DFT results

| Compound | Symmetry | System | Theory | Remark | Ballistic-limit G/W (chemical potential shift Δμ = -0.2 eV) [G₀/nm] | Ballistic-limit G/W (chemical potential shift Δμ = -0.1 eV) [G₀/nm] | Ballistic-limit G/W (chemical potential shift Δμ = +0.1 eV) [G₀/nm] | Ballistic-limit G/W (chemical potential shift Δμ = +0.2 eV) [G₀/nm] |
|---|---|---|---|---|---|---|---|---|
| TaP | I41md | free-standing 0.43 nm thick (112) film, 4 atomic layers, unlike faces with the top one Ta-terminated, 300 K, current along [1-10] | PBEsol on rescaled r²SCAN geometries | not checked against measurements; very sensitive to the Fermi level | 2.91 | 1.41 | 1.05 | 1.92 |